formula, symmetry, case, functional, remark, result
GaInO₄Zn, P2/m, "Zn_Ga-Si_Ga associate, Ga and Zn ordered in rows, charge 0, C1 symmetry, local vibrational mode: the 2nd highest of 4", r²SCAN, "its lab check passed, but had no case like this", harmonic wavenumber 865 cm-1; harmonic wavenumber (³⁰Si in place of ²⁸Si at the defect's Si) 854 cm-1; harmonic wavenumber (¹⁸O in place of ¹⁶O at an O 1.64 Å from the defect's Si) 850 cm-1
"dissociative electron ionisation of an isolated IrClBr molecule into IrCl⁺, atomic bromine and 2 outgoing electrons", -, -, r2SCAN-D4//ωB97X-D3(BJ), "not checked against measurements; includes a large, rough spin-orbit shift", thermochemical threshold energy at 0 K 12.74 eV
O interstitial in an Ru(0001)/amorphous HfO₂/Ru(0001) stack, -, "1.5 Å from the outermost electrode layer at interface 2, areal density 10.5×10¹³ cm⁻²", PBEsol, one site in one model; only its sign was checked against measurements, shift of the electron barrier (positive if the effective work function rises) 0.05 eV
gas-phase dissociative electron attachment e⁻ + SiCl3(acac) → SiCl2(acac) + Cl⁻, -, acac: acetylacetonato, r2SCAN-D4//ωB97X-D3(BJ), not checked against measurements, thermochemical threshold energy at 0 K -0.74 eV